Q: What does r²SCAN-D4//ωB97X-D3(BJ) give for the gas-phase ligand exchange Sn(C2H5)(CH3)3 + Zn(C2H5)2 → Sn(C2H5)2(CH3)2 + Zn(C2H5)(CH3) (remark: not checked against measurements)?
A: The ΔrH(298 K) is -7.8 kJ mol⁻¹.

Task: estimate the ωB97M-V//ωB97X-D3(BJ) result for the protolytic elimination of C₂H₆ from Al(C₂H₅)F₂ + HF to form AlF₃ in the gas phase.
Answer: ΔrH(298 K) -167.1 kJ mol⁻¹, reaction free energy ΔG at 100 °C and 1 bar -163.0 kJ mol⁻¹, reaction free energy ΔG at 200 °C and 1 bar -162.1 kJ mol⁻¹, reaction free energy ΔG at 300 °C and 1 bar -160.9 kJ mol⁻¹ and reaction free energy ΔG at 400 °C and 1 bar -159.7 kJ mol⁻¹

Task: estimate the CCSD(T)//ωB97X-D3(BJ) result for the protolytic elimination of HF from AlFI₂ + HI to form AlI₃ in the gas phase.
Answer: ΔrH(298 K) 33.1 kJ mol⁻¹

Q: What does ωB97M-V//ωB97X-D3(BJ) give for the gas-phase reaction HfCp2Cl2 + cyclo[CH2SiH2CH2SiH2] → Hf(CH2SiH2CH2SiH2(cyclo[CHCHCHCHCH]))CpCl2 (second reactant: a molecular model of a carbosilane ring of two Si; surface modeled: a low-k organosilicate) (remark: not checked against measurements)?
A: The ΔrH(298 K) is 44.7 kJ mol⁻¹, the reaction free energy ΔG at 100 °C and 1 bar is 103.4 kJ mol⁻¹, the reaction free energy ΔG at 200 °C and 1 bar is 120.9 kJ mol⁻¹, the reaction free energy ΔG at 300 °C and 1 bar is 138.5 kJ mol⁻¹ and the reaction free energy ΔG at 400 °C and 1 bar is 156.1 kJ mol⁻¹.

Task: estimate the PBE0-D3(BJ)//ωB97X-D3(BJ) result for the gas-phase abstraction Ru(PhEt)(chd) + F → Ru(cyclo[C(CH2CH2)CHCHCHCHCH])(chd) + HF (PhEt: ethylbenzene, chd: 1,3-cyclohexadiene) (remark: the same calculation in ωB97M-V missed its lab check on transition metals' reaction enthalpies).
Answer: ΔrH(298 K) -140.8 kJ mol⁻¹

Task: estimate the ωB97M-V//ωB97X-D3(BJ) result for the reaction of Sc(N(CH₃)₂)3 with Al(CH₃)₃ in the gas phase to give Sc(N(CH₃)₂)2(CH₃) and Al(N(CH₃)₂)(CH₃)₂ (remark: not checked against measurements).
Answer: ΔrH(298 K) 13.2 kJ mol⁻¹, reaction free energy ΔG at 100 °C and 1 bar 10.5 kJ mol⁻¹, reaction free energy ΔG at 200 °C and 1 bar 9.3 kJ mol⁻¹, reaction free energy ΔG at 300 °C and 1 bar 7.9 kJ mol⁻¹ and reaction free energy ΔG at 400 °C and 1 bar 6.4 kJ mol⁻¹

Q: What does PBE0-D3(BJ)//ωB97X-D3(BJ) give for the gas-phase oxidative addition Ir(Me-amd)(CO)2 + N2H4 → Ir(Me-amd)(NH2)2(CO)2 (Me-amd: N,N'-dimethylacetamidinate) (remark: the same calculation in ωB97M-V missed its lab check on transition metals' reaction enthalpies)?
A: The ΔrH(298 K) is -44.1 kJ mol⁻¹.

Q: What does PW6B95-D3(BJ)//ωB97X-D3(BJ) give for the gas-phase silylation ZrF4 + SiHCl3 → Zr(SiCl3)F3 + HF (remark: not checked against measurements; an atom bridges the metal and another atom in the product)?
A: The ΔrH(298 K) is 207.8 kJ mol⁻¹.

Task: estimate the PW6B95-D3(BJ)//ωB97X-D3(BJ) result for the gas-phase addition Mo((CH3)3CN)2Cl2 + H2 → MoH((CH3)3CNH)((CH3)3CN)Cl2 (remark: not checked against measurements).
Answer: ΔrH(298 K) 17.1 kJ mol⁻¹

Q: What does PW6B95-D3(BJ)//ωB97X-D3(BJ) give for the gas-phase silylation reaction HfI₄ + Si₂Cl₆ → Hf(SiCl₃)I₃ + SiCl₃I (remark: not checked against measurements; an atom bridges the metal and another atom in the product)?
A: The ΔrH(298 K) is 99.9 kJ mol⁻¹.

Q: What does ωB97M-V//ωB97X-D3(BJ) give for the gas-phase protolysis Hf(CH3O)2Cl2 + CH3OH → Hf(CH3O)3Cl + HCl (remark: this method missed its lab check on transition metals' reaction enthalpies)?
A: The ΔrH(298 K) is 23.3 kJ mol⁻¹, the reaction free energy ΔG at 100 °C and 1 bar is 28.5 kJ mol⁻¹, the reaction free energy ΔG at 200 °C and 1 bar is 30.7 kJ mol⁻¹, the reaction free energy ΔG at 300 °C and 1 bar is 32.9 kJ mol⁻¹ and the reaction free energy ΔG at 400 °C and 1 bar is 35.1 kJ mol⁻¹.

Task: estimate the CCSD(T)//ωB97X-D3(BJ) result for the protolytic elimination of CH₃OH from SiI₃OCH₃ + HI to form SiI₄ in the gas phase.
Answer: ΔrH(298 K) 40.6 kJ mol⁻¹